First-principles data

Q: What does DFT (PBEsol) give for Ag₃Zn₃CdSn (space group Pmm2, orthorhombic)?
A: The E_f is 0.03 eV/atom.

Q: What does SevenNet-l3i5 (machine-learned potential) give for Pb₃SnO (space group Pm3̄m, cubic)?
A: The E_f is -0.26 eV/atom.

Task: estimate the DFT (PBEsol) result for WAs (space group I4₁md, tetragonal).
Answer: E_f 0.12 eV/atom

Task: estimate the DFT (r2SCAN) result for MnFe₃ (space group C2/m, monoclinic) (remark: doubtful: it includes the strain energy of another functional's geometry).
Answer: E_f 0.29 eV/atom

Task: estimate the DFT (r2SCAN) result for tin dioxide (space group P6₂22, hexagonal).
Answer: E_f -1.36 eV/atom
In experiments on SnO2 (cassiterite, P42/mnm), the formation enthalpy is -581 kJ/mol (298 K).

Task: estimate the r2SCAN+rVV10 result for BaSrMo₂O₆ (space group Fm3̄m, cubic) (remark: doubtful: it includes the strain energy of another functional's geometry).
Answer: E_f -2.70 eV/atom

Q: What does PET-OMat-S (machine-learned potential) give for Na₆CTe (space group R3̄m, rhombohedral)?
A: The E_f is 0.19 eV/atom.

Task: estimate the PBE+U result for Y₂CrNiO₆ (space group P2₁/c, monoclinic).
Answer: E_f -2.87 eV/atom

Q: What does optB86b-vdW give for TaSi₅C₆ (space group P3m1, trigonal) (remark: doubtful: it includes the strain energy of another functional's geometry)?
A: The E_f is -0.14 eV/atom.

Task: estimate the MACE-MPA-0 (machine-learned potential) result for InGaN₂ (space group R3̄m, rhombohedral).
Answer: E_f 0.15 eV/atom

Q: What does DFT (PBEsol) give for GdFeCoGe₂ (space group I4̄m2, tetragonal)?
A: The E_f is -0.62 eV/atom.

Q: What does DFT (r2SCAN) give for Li₂PtIn (space group F4̄3m, cubic)?
A: The E_f is -0.63 eV/atom.

Q: What does DFT (PBEsol) give for TiSi₃Ge₄ (space group P4̄3m, cubic)?
A: The E_f is 0.25 eV/atom.

Q: What does DFT (r2SCAN) give for LiScBr₄ (space group Cmmm, orthorhombic) (remark: doubtful: it includes the strain energy of another functional's geometry)?
A: The E_f is -1.99 eV/atom.

Task: estimate the rev-vdW-DF2 result for TiSnTe4 (space group P2/m).
Answer: E_f -0.38 eV/atom

Q: What does SevenNet-l3i5 (machine-learned potential) give for Cd₂Zn₅S₆Se (space group R3m, rhombohedral)?
A: The E_f is -0.73 eV/atom.

Q: What does DFT (PBE) give for GeSiO4 (space group P3) (P3 order with 50% unlike pairs)?
A: The E_f is -2.19 eV/atom.

Q: What does revPBE give for TiSi3O8 (space group R3m)?
A: The E_f is -2.66 eV/atom.

Task: estimate the r2SCAN+D3(BJ)-ATM result for Bi₄O₃S₃ (space group C2, monoclinic).
Answer: E_f -0.80 eV/atom

Task: estimate the DFT (PBE) result for Pd2Si3 (space group P-3m1).
Answer: E_f -0.15 eV/atom

Task: estimate the MACE-MPA-0 (machine-learned potential) result for TaWS₂Se₂ (space group P3m1, trigonal) (remark: doubtful: it includes the strain energy of another functional's geometry).
Answer: E_f -0.78 eV/atom

Task: estimate the DFT (PBEsol) result for Al₄Sb₃As (space group P4̄3m, cubic).
Answer: E_f -0.17 eV/atom

Task: estimate the DFT (r2SCAN) result for SnGeSiO₆ (space group P2, monoclinic).
Answer: E_f -2.05 eV/atom

Task: estimate the DFT (PBE) result for Y2PN (space group P4/mmm).
Answer: E_f -1.37 eV/atom